Simulation summary

With AM05, we obtain for BiBaSe2F [#129] (+1.5% axial strain in the [110] direction) an electron effective mass of 0.15 m_e. With PET-MAD-S 1.6 (machine-learned potential), we obtain for SnAl2GaRhSc3Ge [#44] a volume of 18.4 Å³/atom.